According to HSE06, a missing silicon atom (v$_\text{Si}$) in La$_3$AgSiS$_7$ (P6$_3$, hexagonal) has an ε(-2/-4) − E$_v$ of 2.14 eV and an E$_c$ − ε(-2/-4) of 0.66 eV.

According to r²SCAN with HSE06 band edges, O on P's site in CdAsP (I212121) (in the growth that favours it most) (remark: further charges may be stable) has a charge-state +1 formation energy (E$_F$ at the VB maximum) of 1.54 eV and a charge-state -1 formation energy (E$_F$ at the VB maximum) of 3.67 eV.

According to HSE06, the (101) facet of SbAsS$_3$ (Pnma, orthorhombic) (outermost layer S, subsurface S, from the bulk band edges) has a conduction band minimum below the vacuum level of 4.31 eV.

At the r²SCAN with HSE06 band edges level, a nitrogen atom occupying a sulfur lattice site (N$_\text{S}$) in Cu$_2$Ga$_2$SeS$_3$ (C2, monoclinic) (on the 2b lattice site at 0, 0.24, 0.5) (remark: further charges may be stable) shows a number of unpaired electrons in the 0 charge state of 1 and a number of unpaired electrons in the -1 charge state of 0.00.

According to r2SCAN, the (10-12) facet of SrCaAu$_4$ (P6/mmm, hexagonal) (outermost layer Au, subsurface Au and SrCa) has a work function Φ of 3.35 eV.

According to r²SCAN+rVV10, the (20-1) surface of Cu2CdGeTeSe3 (Cm) (ending in Ge over CdSe2, from the bulk band edges) has a conduction band minimum below the vacuum level of 4.96 eV.

According to r²SCAN+U, the (001) surface of BaW2O6 (C2/m) (ending in half a plane of Ba over 3 O, from the bulk band edges) has a conduction band minimum below the vacuum level of 0.59 eV.

According to HSE06, an iron atom occupying a zinc lattice site (Fe$_\text{Zn}$) in cubic zinc(II) sulfide has an E$_{ZPL}$ (electron capture, initial charge +1) of 2.71 eV, a reorganisation energy λ for electron capture by a centre of charge +1 of 0.35 eV, a mean phonon energy E$_{ph}$ for capture of an electron by the +1 charge state of 38 meV, a lower-bound estimate of the Huang–Rhys parameter S for electron trapping in charge state +1 of 9.2, a classical barrier for nonradiative electron capture in the +1 charge state of 4.01 eV and a PL band maximum ħω_max for radiative capture of a CBM electron in charge state +1 of 2.37 eV.

According to r²SCAN with HSE06 band edges, a phosphorus atom occupying a silicon lattice site (P$_\text{Si}$) in Cu$_2$CdSiTe$_2$S$_2$ (Fmm2, orthorhombic) has a number of unpaired electrons in the +1 charge state of 0.00, a number of unpaired electrons in the 0 charge state of 1 and a number of unpaired electrons in the -1 charge state of 0.00.

At the r2SCAN level, a neutral missing rubidium atom (v$_\text{Rb}$) in Rb$_2$Se$_2$O$_7$ (C2/c, monoclinic) (Rb-rich) shows an energy of formation of 6.47 eV.

At the r2SCAN level, yttrium cyanamide (C2/m, monoclinic) shows a computed bandgap of 2.78 eV.

According to r²SCAN+rVV10, the (001) surface of Ag2ZnSnTe2S2 (Fmm2) (ending in half a plane of Ag over 2 Te) has a work function Φ of 3.86 eV.

At the DD-RSH-CAM level, interstitial Al in CaAl2O4 (P21/m) shows an acceptor ionization energy (0/-1) of 7.94 eV and an E$_c$ − ε(0/-1) of 0.84 eV.

According to r²SCAN with HSE06 band edges, antisite fluorine on the oxygen sublattice (F$_\text{O}$) in ErMoO$_4$F (P2$_1$/c, monoclinic) (at (0.31, 0.22, 0.29), Wyckoff 4e, for the growth condition that minimizes the defect's E$_f$) (remark: further charges may be stable) has a charge-state +1 formation energy (E$_F$ at the VB maximum) of -2.17 eV and a charge-state 0 formation energy (E$_F$ at the VB maximum) of 1.70 eV.

According to r²SCAN+rVV10, the (10-10) facet of wurtzite aluminium antimonide (outermost layer AlSb, subsurface AlSb, from the bulk band edges) has an IP of 4.98 eV. Measurements on AlSb (phase not stated) find an ionisation energy of 5.22 eV (photothreshold).

According to r2SCAN, the (111) surface of ScCu4Sn (F-43m) (ending in Sn over Cu and, on the other side, ending in 3 Cu over Sc) has an average surface energy of 0.92 J m⁻² and a directionally averaged mean tensile surface stress f of 3.2 N/m.